DFT results

hybrid DFT (HSE06) gives Mn4MgSi8O22 (space group P1) a size of the largest magnetic moment inside any manganese atomic sphere of 4.10 μ_B.

DFT (r2SCAN) predicts that europium dicarbide (space group C2/c) has an average QTAIM atomic volume of Eu of 18.5 Å³ and an average QTAIM atomic volume of C of 16.1 Å³.